Q: What does PET-OMat-S (machine-learned potential) give for rhombohedral In4P3Sb (11-20) (space group R3m) (film thickness 10.7 Å)?
A: The specific surface energy is 0.43 J/m².

Task: estimate the HSE06 result for the (101) surface of Rh2AgZn3 (space group P4/mmm) (11.5 Å film).
Answer: electronic density of states near the Fermi level (within about 0.2 eV) 0.264 states/eV per atom

Task: estimate the PBEsol result for a (110) slab of Ti2ZnGe3 (about 8 Å thick, orientation given in the ordered crystal's axes, with hafnium in place of the outermost titanium).
Answer: workfunction 4.11 eV

Q: What does PBEsol give for Ba4C2N4Br2ICl (space group P1) (remark: doubtful: it relaxed to a cell whose proportions differ from the given one's by over 8%)?
A: The calculated band-gap energy is 3.75 eV.

Task: estimate the r²SCAN+rVV10 result for Li_Pb (site 2 of 3) in monoclinic Pb3TiO5 (space group P2_1) (site fraction 1/12).
Answer: total spin moment per cell 1 μB

Task: estimate the PBEsol result for rhombohedral SnSi3C (11-20) (space group R3m) (film thickness 5.5 Å).
Answer: specific surface energy 0.85 J/m²

Task: estimate the PET-MAD-S 1.6 (machine-learned potential) result for triclinic Ta2Mo9 (space group P-1).
Answer: arithmetic mean of the Voigt and Reuss shear moduli 97.26 GPa, Young's modulus (Voigt–Reuss–Hill average) 246.4 GPa, Voigt-Reuss-Hill Poisson ratio ν_VRH 0.267, longitudinal sound speed in the polycrystalline material 5.162 km/s, polycrystalline transverse sound velocity 2.911 km/s and Debye temperature from elastic constants 381.7 K

Q: What does r²SCAN+rVV10 give for Ta substituting for Zn in ZnSnSb2 (space group I-42d) (1 in 8) (remark: doubtful: the moment doesn't fit the electron count, so bands are partly filled on this k-mesh)?
A: The total spin moment per cell is 1.667 μB and the largest local magnetic moment (spin contribution) is 0.927 μB.